r²SCAN run on LiIrPb2O6 (R3) finished: lattice parameter a = 5.586 Å, cell length c = 13.95 Å
r²SCAN run on tetragonal YAuBi2 (P4/mmm), neutral Y vacancy (VY), 32-site supercell finished: average outward breathing displacement of the defect's nearest neighbours = -0.082 Å, maximum displacement of a host atom from its unrelaxed position = 0.191 Å
GGA-PBEsol run on Ta5WCN5 (Pm), S substituting for N (site 1 of 5), 1 in 10 finished: energy of substitution = 2.99 eV
r²SCAN+SOC run on RuSn2 (I4/mcm), Pd substituting for Ru, 1 in 8 finished: DOS within ~0.4 eV of E_F = 0.537 states/eV per atom
r²SCAN run on orthorhombic K2Au4AsPSe8 (P222) finished: strong-absorption edge at α = 10 × 10⁴ cm⁻¹ = 2.248 eV, reflectance at 589 nm = 26.09 %, refractive index n (λ = 589 nm) = 3.030, absorption index k at 589 nm = 0.397, refractive index n (λ = 193 nm) = 2.018, absorption index k at 193 nm = 1.511
HSE06 run on monoclinic Ta6Nb5 (C2/m), neutral Nb vacancy (VNb) (next to 3 Nb and 5 Ta), 33-atom cell, Ta-rich growth conditions (remark: doubtful: it includes the strain energy of another functional's geometry) finished: defect formation enthalpy ΔH_f = 3.18 eV
HSEsol run on orthorhombic Ni5Ge (Cmme), (110) slab, 6.0-Å-thick slab (remark: doubtful: it includes the strain energy of another functional's geometry) finished: γ_surf = 1.65 J/m²
HSE06 run on monoclinic PtPd2Au (C2/m), (11-20) slab, 5.6-Å-thick slab finished: DOS within ~0.2 eV of E_F = 0.691 states/eV per atom